DFT results

crystal & symmetry & system & theory & result \\
\hline
BaLa6ThAs7S & P4/mmm & - & r2SCAN+rVV10 & shear modulus 43 GPa; Young's modulus 108 GPa \\
Li$_{12}$Mg$_{5}$Zn$_{4}$S$_{15}$ & Imm2, #44 & - & r²SCAN & net moment 0.00 μB/atom \\
MoIrB & Pnma & - & r²SCAN & shear modulus 119 GPa; Young's modulus 318 GPa \\
Rh2PtBi2Sb & P63/mmc & - & r2SCAN+rVV10 & net moment 0.00 μB/atom \\
CuMg$_{4}$O$_{5}$ & C2/m, #12 & - & r2SCAN+U & energy of formation -2.58 eV/atom \\
AuRhS$_{2}$ & R3m, #160 & - & r2SCAN+rVV10 & computed band gap 0.55 eV \\
SrPb$_{2}$Cd$_{2}$S$_{3}$F$_{4}$ & C2, #5 & - & r²SCAN & density 5.95 g/cm³; energy above competing phases 31 meV/atom; cohesive energy 3.88 eV/atom \\
Ta7N9 & P321 & (01-12) surface & r²SCAN & surface energy 1.94 J/m2 \\